[r2SCAN+rVV10] KMgBi [P4/nmm], at 300 K: median speed (heat carriers along the best direction) = 1.2 km/s, median lifetime (heat carriers along the best direction) = 21 ps
[DFT-r2SCAN] Mg2O4Pd [Cmmm], at 300 K: median speed (heat carriers along the best direction) = 3.9 km/s, median lifetime (heat carriers along the best direction) = 7.2 ps
[DFT-r2SCAN] AgSbO3 [C2/m], at 600 K: median speed (heat carriers along the best direction) = 2.1 km/s, median lifetime (heat carriers along the best direction) = 1.3 ps
[r2SCAN+rVV10] CrSe4Te [C2/m], at 300 K: median speed (heat carriers along the worst direction) = 0.86 km/s, median lifetime (heat carriers along the worst direction) = 41 ps
[r2SCAN+U+rVV10] Br6CrRh [C2], at 300 K: median speed (heat carriers along the worst direction) = 1.1 km/s, median lifetime (heat carriers along the worst direction) = 27 ps
[r2SCAN+rVV10] Ba5CrN5 [C2/m], at 600 K: median speed (heat carriers along the worst direction) = 1.1 km/s, median lifetime (heat carriers along the worst direction) = 17 ps
[r2SCAN+rVV10] K2MgSe4Zn2 [C2/m], at 300 K: median speed (heat carriers along the best direction) = 1.5 km/s, median lifetime (heat carriers along the best direction) = 2.1 ps
[r2SCAN+rVV10] As2Ba2Zn [Cmc21], at 600 K: median speed (heat carriers along the worst direction) = 1.4 km/s, median lifetime (heat carriers along the worst direction) = 7.0 ps
[r2SCAN+rVV10] 3R-molybdenum sulfide selenide [R3m], at 600 K: median speed (heat carriers along the worst direction) = 1.5 km/s, median lifetime (heat carriers along the worst direction) = 51 ps
[r2SCAN+U] V2O3F [Amm2], at 600 K: median speed (heat carriers along the best direction) = 3.4 km/s, median lifetime (heat carriers along the best direction) = 1.9 ps
[DFT-r2SCAN] TmBi2O4I [P4/mmm], at 600 K: median speed (heat carriers along the best direction) = 1.7 km/s, median lifetime (heat carriers along the best direction) = 3.7 ps
[DFT-r2SCAN] K2PtS2 [Immm], at 300 K: median speed (heat carriers along the best direction) = 2.4 km/s, median lifetime (heat carriers along the best direction) = 5.6 ps